| Crystal | Case | Method | Remark | Quadrupole coupling C_Q of ¹⁷O [MHz] | Field-gradient asymmetry η |
|---|---|---|---|---|---|
| amorphous InGaZnO₄ cooled from the melt at 270 K/ps | O atom (bonded to 1 In and 2 Ga at 1.83 to 2.30 Å), defect-free, quenched sample 2 | DFT (r2SCAN) | such values missed their lab check; a learned potential made the glass | 5.88 | 0.76 |